## VTa in No. 65
PET-OMAD-S (machine-learned potential) results
cell volume per atom: 15.4 Å³/atom

## SnTa2O6 in C2/c
PBEsol results
heat of formation: -2.58 eV/atom

## Y₂ZnIn in No. 123, +2.4% uniaxial deformation along [001]
HSE06 results
density of states within about 0.2 eV of the Fermi energy: 0.540 states/eV per atom
⟨vF⟩: 4.621 10⁵ m/s
strain-induced change in total energy: 3.298 meV/atom
uniaxial tensile stress (negative in compression): 1.611 GPa

## TiCoAg in No. 107
PET-OMat-S (machine-learned potential) results
lowest optical phonon frequency at Γ (imaginary shown as negative): 134.9 cm⁻¹

## YAgAs in No. 194, same cell size and shape as YPdAs
HISS results
calculated VBM–CBM gap: 0.00 eV

## KNa₂POS₃ in No. 8, (001)-plane biaxial strain: +1.5%
PBEsol results
lowest optical phonon frequency at Γ (imaginary shown as negative): 75.16 cm⁻¹
ε∞ (isotropic average): 3.473
long-wavelength refractive index n∞ averaged over polarisation directions: 1.863

## MnCuPtAu in No. 47, same cell size and shape as MnIrPtAu
r2SCAN results
calculated VBM–CBM gap: 0.00 eV

## LiZnAs in No. 129
PET-MAD-S 1.6 (machine-learned potential) results
Hill-averaged shear modulus GH: 24.79 GPa
Young's modulus E in the Hill approximation: 63.45 GPa
elastic stiffness c11: 120.9 GPa
elastic stiffness c12: 8.07 GPa
elastic stiffness c13: 21.78 GPa
elastic stiffness c33: 88.94 GPa

## ordered In₀.₂₅Al₀.₇₅Sb in No. 121
PBEsol results
remark: without LO-TO splitting
ω_max(Γ): 323 cm⁻¹

## MgCd3Te4 in I-42m
PBEsol results
elastic stiffness c33: 50.76 GPa
elastic stiffness c44: 18.58 GPa
Poisson's ratio (Voigt–Reuss–Hill average): 0.351
longitudinal wave velocity of the polycrystalline aggregate: 3.295 km s⁻¹
S-wave velocity of the polycrystalline material: 1.579 km s⁻¹
Debye characteristic temperature from elastic data: 163.2 K

## ordered Ga₀.₇₅Al₀.₂₅Sb₀.₂₅As₀.₇₅ in No. 6
TASK results
orientationally averaged effective hole mass (harmonic average): 0.186 m0

## YTlSe3 in R3m
rev-vdW-DF2 results
CBM effective mass: 0.27 m0